First-principles data

Task: estimate the SevenNet-l3i5 (machine-learned potential) result for rhombohedral Al2 C3 Zr5 [R3̄m, No. 166].
Answer: polycrystalline shear modulus in the Voigt-Reuss-Hill approximation 73.25 GPa, VRH-averaged elastic modulus E 184.9 GPa, elastic modulus C11 237.3 GPa, elastic modulus C12 86.11 GPa, elastic modulus C13 81.04 GPa and elastic modulus C33 198.3 GPa

Q: What does PET-OMat-S (machine-learned potential) give for hexagonal As1 Ce1 Ir1 [P6₃/mmc, No. 194]?
A: The polycrystalline shear modulus in the Voigt-Reuss-Hill approximation is 18.99 GPa, the VRH-averaged elastic modulus E is 54.22 GPa, the elastic modulus C11 is 198.8 GPa, the elastic modulus C12 is 187.0 GPa, the elastic modulus C13 is 74.61 GPa and the elastic modulus C33 is 136.6 GPa.

Q: What does PBE+D3(BJ) give for RbF [Pm-3m]?
A: The polycrystalline shear modulus in the Voigt-Reuss-Hill approximation is 14.56 GPa, the VRH-averaged elastic modulus E is 37.95 GPa, the relative energy (rocksalt phase = 0) is 75.46 meV atom⁻¹ and the ν (Hill average) is 0.303.
Experimentally, RbF (NaCl structure, Fm-3m) has a shear modulus of 12.84 GPa (polycrystal, 298 K, Voigt-Reuss-Hill average of single-crystal constants, from single-crystal elastic constants), a Young's modulus of 33.35 GPa (polycrystal, 298 K, Voigt-Reuss-Hill average of single-crystal constants, from single-crystal elastic constants) and a Poisson's ratio of 0.299 (polycrystal, 298 K, Voigt-Reuss-Hill average of single-crystal constants, from single-crystal elastic constants).

Q: What does PET-MAD-S 1.6 (machine-learned potential) give for cubic F4 Ga1 Li1 [P4̄3m, No. 215]?
A: The polycrystalline shear modulus in the Voigt-Reuss-Hill approximation is 21.83 GPa, the VRH-averaged elastic modulus E is 57.00 GPa, the elastic modulus C11 is 64.89 GPa, the elastic modulus C12 is 40.85 GPa, the elastic modulus C44 is 32.53 GPa and the ν (Hill average) is 0.306.

Q: What does SevenNet-0+D3(BJ) (machine-learned potential) give for rhombohedral Mg1 O6 Sn2 Zn1 [R3, No. 146]?
A: The polycrystalline shear modulus in the Voigt-Reuss-Hill approximation is 55.54 GPa, the VRH-averaged elastic modulus E is 148.5 GPa, the elastic modulus C11 is 267.5 GPa, the elastic modulus C12 is 133.1 GPa, the elastic modulus C13 is 97.36 GPa and the elastic modulus C33 is 199.3 GPa.

Q: What does PET-OMat-S (machine-learned potential) give for monoclinic Ge1 Hf1 Si3 Zr1 [Cm, No. 8]?
A: The polycrystalline shear modulus in the Voigt-Reuss-Hill approximation is 74.15 GPa, the VRH-averaged elastic modulus E is 183.6 GPa, the ν (Hill average) is 0.238, the longitudinal sound velocity vl (polycrystalline) is 5.579 km s⁻¹, the shear sound speed (polycrystalline) is 3.271 km s⁻¹ and the Debye temperature ΘD from the average sound velocity is 419.6 K.

Task: estimate the PBE result for Lu₂Zr₂O₇ pyrochlore.
Answer: polycrystalline shear modulus in the Voigt-Reuss-Hill approximation 88.57 GPa, VRH-averaged elastic modulus E 225.9 GPa, elastic modulus C11 308.1 GPa, elastic modulus C12 97.10 GPa and elastic modulus C44 78.78 GPa

Task: estimate the EAM (force field) result for Au [I4/mmm] (remark: doubtful).
Answer: polycrystalline shear modulus in the Voigt-Reuss-Hill approximation 27.53 GPa, VRH-averaged elastic modulus E 78.30 GPa, elastic modulus C11 186.5 GPa, elastic modulus C12 157.5 GPa, elastic modulus C44 42.21 GPa and ν (Hill average) 0.422
Experimentally, Au (Fm-3m) has a shear modulus of 27.5 GPa and a Young's modulus of 78 GPa (isotropic). Experimentally, Au (fcc, Fm-3m) has a Poisson's ratio of 0.42.